Calculated properties

a-InGaZnO (In:Ga:Zn = 1:4:1), In atom (bonded to 5 O and 1 H; to 6 O without the defect; 2.00 Å from the defect) at an O vacancy holding one H (charge -1; as H on metal; the missing O was bonded to 1 In, 1 Ga and 2 Zn; nearest metals Zn at 1.9 Å, Zn at 2.0 Å, Ga at 2.2 Å, In at 2.2 Å and Ga at 3.4 Å) | r2SCAN (remark: not checked against measurements; a learned potential made the glass; metals trap two of the electrons, and in HSE06 such forms are almost never as stable as charge +1; includes a lasting rearrangement of the glass; without the cell's charged background, about 0.2 eV higher per unit of positive charge; with the core hole its sign may differ) | initial-state In 1s core-level shift (CLS) from the mean In binding energy in the defect-free film: 0.25 eV | In 1s binding energy shift in the initial-state approximation, relative to the same atom without the defect: 0.11 eV
corundum (aluminium oxide), Zn replacing Al adjacent to Ge replacing Al, charge -1, spin 1/2, about C3 symmetry, nucleus: O with 3 Al at 1.82 to 1.93 Å and 1 Ge at 2.07 Å, 2.07 Å from the atom with the most spin, mean of 3 alike | HSE06 (remark: this charge is never the stable one) | oxygen-17 hyperfine interaction tensor eigenvalue closest to zero: -113 MHz | ¹⁷O HFC principal value A<sub>ii</sub> (second largest in magnitude): -113 MHz | principal component of A(¹⁷O) with the largest absolute value: -169 MHz | A<sub>iso</sub>^core(¹⁷O): 13.6 MHz
oxygen diffusion from below toward the Cu(111) surface, oxygen overlayer of 5.9 atoms/nm² (3 per cell), most loosely bound atom migrating from its most stable interstitial site in the top 2.15 Å to its most stable adsorption site, others left adsorbed | RPBE on rescaled rev-vdW-DF2 geometries (remark: not checked against measurements; a host atom moved far off its site; the saddle leads to a state with another adatom moved) | energy barrier for the entire pathway, neglecting zero-point vibrational energy: 0.33 eV
a-SiOC (9 at.% C, H-free, Si<sub>42</sub>C<sub>10</sub>O<sub>64</sub> supercell), reaction Si-C + HCl → Si-Cl + H-C of one molecule with one Si-C bond, cleavage of one 1.88 Å bond chosen for a low-lying transition state, between an attacked Si bonded to 2 O and 2 C and a leaving C bonded to 4 Si at 87°, 109° and 139° to the cleaved bond | PBE0-D3(BJ) on r2SCAN+rVV10 geometries (remark: the glass is a bond-switching model) | calculated E<sub>LUMO</sub> − E<sub>HOMO</sub> at Γ for the starting cell without the molecule: 6.84 eV | calculated Γ–Γ gap of the periodic cell at the reactant-complex geometry: 6.84 eV | calculated E<sub>g</sub> (Γ point, TS): 5.76 eV | calculated E<sub>g</sub> (supercell, Γ, product state): 6.93 eV